Computed values

[DD-PBE0] O_i in a-In-Ga-Zn-O (In:Ga:Zn = 4:1:1), where, in charge state 0, a peroxide bond joins an O with 2.15 and 2.37 Å bonds to In and an O with 2.15, 2.28 and 2.38 Å bonds to In (remark: a learned potential made the glass; not checked against measurements, and a related check on crystals missed; a single hole may be bound too weakly; one site in one model): transition level below conduction band (0/-1) = 0.26 eV, transition level below conduction band (-1/-2) = 1.24 eV, transition level above valence band (0/-1) = 2.68 eV, transition level above valence band (-1/-2) = 1.69 eV
[r2SCAN (VASP)] GaAs in F-43m, no. 216, Sc on Ga's site at the extrinsic stacking fault on (111), in the q = 0 charge state (remark: not checked against measurements): segregation energy (on the site nearest the fault plane, negative if bound) = -0.071 eV, change in the fault energy per 1% of sites (of the Ga sites, estimated for a dilute random solution) = -2.4 mJ/m²
[r2SCAN+rVV10] bare r-SnO2(110) (r = rutile), ligand transfer O* + SO2Cl2 → O-SO2Cl* + Cl*, which hands Cl to a top Sn atom (originally bonded to 5 O), periodic surface cell, 1.29 nm² in area (remark: not checked against measurements; a higher saddle may lie on the way; sensitive to the slab's thickness; the barrier may be largely the molecule's release from another site): activation barrier (from the adsorbed state) = 1.20 eV, transition-state energy (relative to the separated reactants) = -0.04 eV, reverse barrier = 2.45 eV, overall barrier (largest rise from any state to a later one) = 1.20 eV
[rev-vdW-DF2] OH-terminated α-cristobalite SiO2(101) with 4.9 single Si-OH groups per nm², band of the Si-O stretch of OH bonded to Ga and Si (mixed with the motion of the slab's own bonds; one mode per cell) at the reacting site after the step O-H* + GaMe3 → O-GaMe2* + CH4, computational cell 1.6 nm² in area (remark: not checked against measurements; the product may have lower forms): infrared intensity (per cell, field normal to the surface) = 45 km/mol
[DFT-r2SCAN] low-density amorphous structure of InGaZnO4 at 5.53 grams per cubic centimetre, O atom (neighbours Zn at 1.87 Å (which has 3 O), Zn at 2.02 Å (4 O), In at 2.13 Å (6 O); 2.38 Å from the defect) with the most spin in its sphere at interstitial H (charge 0; as H on metal; nearest metals Zn at 1.7 Å, Zn at 1.8 Å, Ga at 2.6 Å, Ga at 3.3 Å and Zn at 3.3 Å) (remark: a learned potential made the glass; this form is never the stable one in HSE06): isotropic ¹⁷O hyperfine coupling = -52.0 MHz, principal ¹⁷O hyperfine value (smallest in size) = -3.0 MHz, principal ¹⁷O hyperfine value (middle in size) = -3.0 MHz, principal ¹⁷O hyperfine value (largest in size) = -149 MHz
[HSE06-D3(BJ)//r2SCAN+rVV10] amorphous WO3 with 4.1 OH per nm² (a model of tungsten's native oxide), bis(cyclopentadienyl)ruthenium adsorbed, 1.46 nm² cell (remark: not checked against measurements; one patch of a glass that a learned potential made): molecular adsorption energy (negative if bound) = -0.90 eV
[rev-vdW-DF2] reaction TiCpCl3* → Ti(cyclo[CCHCHCHCH])Cl3* + H* on Si-terminated C54-TiSi2(111) precovered with 8.8 Cl per nm², slab area 1.36 × 10⁻¹⁴ cm² per cell (remark: the barrier may be too high, as the path starts above the reactants' lowest state; the surface itself rearranges; counts from the reactant's rearranged layer; the top may be too high, as its layer is in a higher form than the reactant's; the search may have missed a lower arrangement of the layer; may include a further rebuilding of the surface): C-H distance in the transition state (breaking bond) = 1.63 Å, magnitude of the transition state's imaginary frequency (rigid slab) = 900 cm-1, net Bader charge on the adsorbate in the transition state = -0.67 e, zero-point correction to the forward barrier = -0.19 eV
[HSE06 on r2SCAN geometries] non-crystalline In–Ga–Zn oxide with [In]:[Ga]:[Zn] = 1:4:1, O atom (bonded to 3 Ga at 1.85 to 1.93 Å), melt-quench model no. 2, without defects (remark: such values missed their lab check; a learned potential made the glass): quadrupole coupling C_Q of ¹⁷O = 4.58 MHz
[r2SCAN molecular dynamics] bare Pt(111), one impact of a neutral 6.8 eV Xe atom, incident at 30° from the normal, on a line that passes 0.68 Å from Pt at the top and 1.95 Å from Pt at the top, slab at 0 K (remark: not checked against measurements; one trajectory, not a mean): number of the slab's bonds left broken = 0.00
[ωB97M-V//ωB97X-D3(BJ)] gaseous RuH2(CO)3, name: tricarbonyldihydridoruthenium: Ru 4d share of the orbital emptied by vertical ionization = 88 %, O 2p share of the orbital emptied by vertical ionization = 6 %, root-mean-square radius of the orbital emptied by vertical ionization = 1.3 Å
[DFT-r2SCAN] non-crystalline In–Ga–Zn oxide with [In]:[Ga]:[Zn] = 10:1:1, O atom (bonded to 2 In and 1 Ga at 1.86 to 2.14 Å), melt-quench model no. 1, without defects (remark: such values missed their lab check; a learned potential made the glass): quadrupole coupling C_Q of ¹⁷O = 4.17 MHz, field-gradient asymmetry η = 0.35
[HISS] B substituting for the Si atom at a dangling-bond site (three Si back bonds) near the HfO2/Si(001) interface, at a depth of 0.6 Å in Si, measured from interface 1 between its upper (001) face and HfO2 (remark: one site in one model; the same calculation in HSE06 missed its lab check): transition level above valence band of Si (0/-1) = 1.12 eV
[DFT-r2SCAN] an O vacancy with added F near the interface of amorphous HfO2 on amorphous InGaZn4O7, 0.9 Å into the amorphous InGaZn4O7 from interface 2 (remark: one site in one model; not checked against measurements): binding energy (positive if bound) relative to interstitial F 6.1 Å into the amorphous InGaZn4O7 (Fermi level at mid-gap of amorphous InGaZn4O7) = 3.08 eV, binding energy (positive if bound) relative to interstitial F 6.1 Å into the amorphous InGaZn4O7 (Fermi level at the CBM of amorphous InGaZn4O7) = 1.99 eV
[r2SCAN+rVV10] freestanding nanosheet of polar Pmn2_1-phase HfO2 with (101) faces and 6 cation layers, indexing cell: 3.4 × 5.1 × 3.8 Å, positive face: added F⁻, negative face: F replacing O, coverage per face: 1 per 26 Å² cell (remark: not checked against measurements; it may have no barrier to the lower form; only metastable): polar displacement in the film's middle as a share of the bulk's (along the bulk's direction) = 124 %, polar displacement of the cations relative to the anions in the film's middle (in-plane magnitude) = 0.262 Å, polar displacement of the cations relative to the anions in the film's middle (toward the positive face) = 0.291 Å
[r2SCAN+rVV10 with PBEsol's Born charges and ε∞] rutile TiO2 with 2 Ce for Ti in 8 formula units, one quasi-random cell, stress-free, space group P1, the ideal rutile cell's axes a ≤ b, single domain at 0 K and fixed strain (remark: this method missed its lab check; the rutile cell is partly reconstructed; the cell is polar, so this may be a frozen ferroelectric's response; undoped rutile TiO2 comes out much too soft): lowest principal static permittivity = 54.1, middle principal static permittivity = 60.3, highest principal static permittivity = 75.2
[PBE0-D3(BJ)] gas-phase reaction Ag(hfac)(PEt3) → Ag(hfac) + PEt3, hfac: hexafluoroacetylacetonato: Ag-P distance to the leaving ligand in the reactant = 2.318 Å, total Wiberg-Mayer bond order to the leaving ligand = 0.55, relaxed force constant of the bond that breaks = 137 N/m, Bader charge on the leaving ligand in the reactant = 0.36 e, electronic dissociation energy to unrelaxed fragments = 210 kJ/mol
[transition-state theory on r2SCAN+rVV10] clean copper (111) surface, HfCl4 adsorbed on a full inhibitor layer of 1,2,4-triazole (bound by triazole → C2H2N3* + ½ H2; 5.4 per nm²), 1.48 nm² of surface per supercell (remark: not checked against measurements; with estimated vibrations): Arrhenius activation energy of molecular desorption (250 °C) = 1.61 eV, log10 of the prefactor of molecular desorption in s⁻¹ (250 °C) = 16.8, log10 of the rate constant of molecular desorption in s⁻¹ (150 °C) = -2.4, log10 of the rate constant of molecular desorption in s⁻¹ (250 °C) = 1.3, log10 of the rate constant of molecular desorption in s⁻¹ (350 °C) = 3.8
[RPBE//rev-vdW-DF2] loss of the acac ligand from Al(acac)(CH3)* yielding Al(CH3)* + acac* on the Al/Ir termination of IrAl(110), acac: acetylacetonate (remark: this method puts whole depositions too far uphill): reaction energy (each species adsorbed separately) = 0.57 eV
[binary-encounter-Bethe (BEB) theory on Hartree-Fock orbitals with an ωB97M-V threshold] gaseous P(CF3)3, name: tris(trifluoromethyl)phosphine (remark: not checked against measurements): total electron-impact ionization cross section at 100 eV = 14.2 Å², total electron-impact ionization cross section at 200 eV = 13.3 Å², total electron-impact ionization cross section at 500 eV = 8.97 Å², total electron-impact ionization cross section at 1000 eV = 5.76 Å²
[DFT-PBEsol] Al-doped rutile TiO2 with 2 Al replacing Ti and 1 O vacancy per 16 formula units, most stable of the arrangements considered, (110) epilayer, 50% of the pseudomorphic strain on SnO2, symmetry Cm, ideal rutile lattice directions, a no longer than b (remark: not checked against measurements; the rutile cell can't hold a distortion that may lower it; for one orientation of the dopants; the cell is polar, so this may be a frozen ferroelectric's response; undoped rutile TiO2 comes out much too soft; includes local shifts around the defects): ionic polarization from formal charges = 19.8 μC/cm²
[DD-RSH-CAM] AlN, nitrogen-site hydrogen (H_N): transition level above valence band (+2/0) = 3.82 eV, transition level below conduction band (+2/0) = 2.58 eV, transition level above valence band (0/-1) = 5.51 eV, transition level below conduction band (0/-1) = 0.88 eV, transition level above valence band (-1/-2) = 5.84 eV, transition level below conduction band (-1/-2) = 0.55 eV
[r2SCAN ΔSCF on r2SCAN+rVV10 geometries] gaseous tantalum pentabromide (TaBr5), Ta atom (bonded to 5 Br), isolated molecule (remark: its lab check passed, but lacked some of these elements; its calibration, in a metal, may not carry over; less sure for a transition metal in a compound): core-level Ta 4f7/2 binding energy (from the vacuum level, calibrated to one measured line) = 33.16 eV
[ωB97X-D3(BJ)] the reactant complex of the gas-phase ligand exchange WO2Cl2 + AlH3 → WH(O)2Cl + AlH2Cl, singlet: W-Cl distance (bond that the reaction breaks) = 2.29 Å, W-Cl Mayer bond order (bond that the reaction breaks) = 1.10, Al-H distance (bond that the reaction breaks) = 1.83 Å, Al-H Mayer bond order (bond that the reaction breaks) = 0.30, W-H distance (bond that the reaction forms) = 1.82 Å, W-H Mayer bond order (bond that the reaction forms) = 0.61
[a collision-limit estimate on ωB97M(2)//PBE0-D3(BJ)] the gas-phase reaction RhCp(C2H4)(CO) → RhCp(CO) + C2H4 (remark: not checked against measurements; a ground state's spin is unsure): log10 of an upper bound on the high-pressure rate constant in s⁻¹ (200 °C) = -4.8, log10 of an upper bound on the high-pressure rate constant in s⁻¹ (300 °C) = -0.7, log10 of an upper bound on the high-pressure rate constant in s⁻¹ (400 °C) = 2.2
[scalar-relativistic CCSD(T)] pair of neutral Mg and Cr atoms in vacuum, ΔE = E_pair − ΣE_atom, lowest electronic state identified (remark: not checked against measurements): interaction energy (0.45 Å apart) = 830.3 eV, interaction energy (0.5 Å apart) = 607.1 eV, interaction energy (0.6 Å apart) = 352.4 eV, interaction energy (0.7 Å apart) = 224.1 eV, interaction energy (0.8 Å apart) = 149.2 eV, interaction energy (0.9 Å apart) = 98.81 eV
[rev-vdW-DF2 on r2SCAN+rVV10 geometries] one Ar atom on free-standing monolayer h-BN with a four-atom hole (one N and its three neighbours) whose 6 rim atoms each carry one H (remark: r2SCAN+rVV10 missed its lab check on the few such cases measured; partly strain, at r2SCAN+rVV10's lattice constant): energy relative to the free gas (at the transition state for passing through) = 1.67 eV, barrier to pass through the sheet from its physisorption well = 1.78 eV
[DD-r2SCAN] Si, defect pair of substitutional gold and a fluorine interstitial defect (Au_Si–F_i), overall spin moment 1 μB when the defect charge is +1, 2 μB when it is 0 (remark: it has rearranged away from the named sites; the spin is unsure; such values missed their lab check): vertical emission energy if radiative (electron capture at charge +1) = 0.71 eV, vertical photoionization energy (electron release from charge 0) = 0.91 eV, vertical emission energy if radiative (hole capture at charge 0) = 0.24 eV, vertical photoionization energy (hole release from charge +1) = 0.44 eV
[DFT-HSE06] N dopant at the O site of amorphous In-Ga-O with cation ratio In:Ga = 3:1, O site with d(O–Ga) = 2.01 Å and d(O–In) = 2.07, 2.08, 2.28 Å in the defect-free cell (remark: a learned potential made the glass; not checked against measurements, and a related check on crystals missed; one site in one model): transition level above valence band (+1/-1) = 1.61 eV
[DFT-HSE06] rutile GeO2, diffusion of germanium-site silicon via germanium vacancies, path: the lowest for long-range travel along one line, charge -4 (remark: not checked against measurements): migration barrier = 2.77 eV
[RPBE//r2SCAN+rVV10] adsorbate-free Ir(111), reaction AlHMe2 → AlMe2* + H* (dissociative adsorption), slab model with a 1.02 nm² lateral cell (remark: not checked against measurements; other bonds change too): reaction energy (from the separated reactants to the product) = -2.40 eV
[r2SCAN+rVV10] C on Se's site in free-standing monolayer WSSe (Janus 2H) (remark: not checked against measurements): formation energy when neutral (from graphite and solid Se) = 3.05 eV
[binary-encounter-Bethe (BEB) theory on Hartree-Fock orbitals with an ωB97M-V threshold] gaseous MgBr, name: magnesium monobromide (remark: not checked against measurements): total electron-impact ionization cross section at 50 eV = 7.92 Å², total electron-impact ionization cross section at 70 eV = 7.59 Å², total electron-impact ionization cross section at 100 eV = 6.80 Å², total electron-impact ionization cross section at 200 eV = 4.81 Å², total electron-impact ionization cross section at 500 eV = 2.59 Å², total electron-impact ionization cross section at 1000 eV = 1.52 Å²